First-principles data

r2SCAN gives Sc5Ga2N7 (space group C2/m) a lattice constant a of 9.959 angstrom, a b-axis lattice constant of 4.454 angstrom and a unit-cell parameter c of 6.929 angstrom.
LDA gives a (010) slab of Mg2Ir3Zn3 (space group Amm2) (5.9 Å film) (remark: doubtful: it includes the strain energy of another functional's geometry) a specific surface energy of 2.20 J/m^2.
HSE06 predicts that Mn substituting for Ge in A15 V3Ge (space group Pm-3n) (1 in 8) (remark: doubtful: it includes the strain energy of another functional's geometry) has a substitution energy E_sub of 3.14 eV.
PBEsol predicts that Mg2C3 (space group C2/m) has a V/N of 10.8 Å³/atom.